Calculated properties

HSE run on Zr3Bi2Sb in Cmcm finished: enthalpy of formation = -0.65 eV atom⁻¹
r²SCAN run on Hf4N3 in C2/m finished: volume = 13.2 Å³/atom
r²SCAN run on Mg2CoZn3 in R-3m finished: enthalpy of formation = -0.11 eV atom⁻¹
r²SCAN run on Ti4Si3Ge in P2/m, +4.5% uniaxial strain along [100], other dimensions held finished: mean nearest-neighbour (NN) spacing = 2.615 Å, minimum first-shell distance around Ge = 2.664 Å, largest Ge–ligand distance in the first coordination shell = 3.060 Å
MACE-MPA-0 (machine-learned potential) run on Nb2Co2GaBi in I-42d finished: volume = 17.3 Å³/atom
GGA-PBEsol run on Fe5Al4Si in P4/mmm finished: enthalpy of formation = -0.43 eV atom⁻¹
r²SCAN run on Hg3Zn2Te5 in Cm finished: calculated smallest direct gap = 0.246 eV
GGA-PBEsol run on Pb2Zn2S3Te in Amm2 finished: volume = 26.9 Å³/atom
optB88-vdW run on C8H10N2 in P21/c, at 2 GPa (remark: doubtful) finished: CBM effective mass = 1.76 m0
r²SCAN run on In2CN2O2 in P-3m1 finished: GH = 21.27 GPa, aggregate Young's modulus Y (VRH) = 60.89 GPa, second-order elastic constant C11 = 186.2 GPa, second-order elastic constant C12 = 132.7 GPa, second-order elastic constant C13 = 115.2 GPa
GGA-PBEsol run on MgTl2Se4 in P-42m finished: bulk modulus B0 = 29 GPa
HISS run on ZrRhGa in P63/mmc finished: calculated band gap = 0.00 eV